At the r2SCAN ΔSCF on r2SCAN+rVV10 geometries level, a C atom (in a molecule with no bond to the surface; bonded to 3 H and C; one of 2 alike) of intact adsorbed iPrOH on α-cristobalite SiO2(101) with 2.4 OSiMe3 and 2.4 OH per nm² (coverage 0.61 per nm²) (remark: not checked against measurements; one of several forms of this termination) shows a core-level C 1s binding-energy shift (relative to C bonded to 3 H and C in gaseous iPrOH) of -1.04 eV, an initial-state part of the C 1s shift (relative to C bonded to 3 H and C in gaseous iPrOH) of -0.09 eV and a final-state (screening) part of the C 1s shift (relative to C bonded to 3 H and C in gaseous iPrOH) of -0.95 eV.